With rev-vdW-DF2//r2SCAN+rVV10, we obtain for the reaction SnH2* → Sn* + H2(g) (elimination from an adsorbed fragment; the group's H leaves with one of its own H atoms) bridging neighbouring atoms of two dimers in one row (Si and Si) on otherwise H-passivated Si(001)-(2 × 1) surface (2.36 nm² cell) (remark: not checked against measurements; includes a rearrangement after desorption) a desorption energy of the gaseous product of -0.32 eV.
With HSE06-D3(BJ)//r2SCAN+rVV10 with a CCSD(T) cluster correction, we obtain for the etch step (*O)3TiF + HF(g) + H2O(g) → (*O)2TiF2···*OH + H2O(g) (HF adding across the Ti-O back bond, with H2O as the proton's relay; Ti in place of the reacting Si atom) on α-cristobalite SiO₂(101) at a single-silanol coverage of 4.9 groups/nm² (1.63 nm² cell) (remark: not checked against measurements; a better way to the gas may need less) a desorption energy of the gaseous product of 0.74 eV.
With rev-vdW-DF2//r2SCAN+rVV10, we obtain for the reaction P(SiH3)3(g) + Cl* → P(SiH3)2* + SiH3Cl(g) (exchange with a surface group; the two bonds swap partners) at a surface Ge atom next to Ge on Cl-covered Si(001)-2×1 (2.36 nm² cell) (remark: not checked against measurements; includes a rearrangement after desorption) a desorption energy of the gaseous product of -0.39 eV.